Computed values

We ran r²SCAN+D4 on monoclinic PtTa₂Se₆ (space group C2/m) and found that its average in-plane plasma frequency is 2.49 eV.
When tetragonal Nb₂Te (space group P4/mmm) is calculated with derived from a sum over the Fermi surface (r²SCAN on LDA's structure, without spin-orbit coupling), the average in-plane plasma frequency is 4.60 eV.